| Compound | System | Theory | Remark | Adsorption energy E_ads (negative = exothermic) [eV] |
|---|---|---|---|---|
| adsorbed H2O2 on alpha-quartz SiO2(0001), 9.7 geminal SiOH/nm² | molecular adsorption, coverage 0.70 nm⁻² | RPBE-D3//r²SCAN+rVV10 | the same calculation in r2SCAN+rVV10 missed its lab check | -0.41 |
| SiMe2(NMe2)2 adsorbed on hydroxylated α-Al2O3(0001), with 15.3 bridging OH per nm² | molecular adsorption, coverage 0.73 nm⁻² | r²SCAN+rVV10 | not checked against measurements | -0.83 |
| HfCl4 adsorbed on Si(111), with one Cl on each top Si atom | coverage 0.87 per nm², intact | RPA@PBEsol//r²SCAN+rVV10 | not checked against measurements | -0.29 |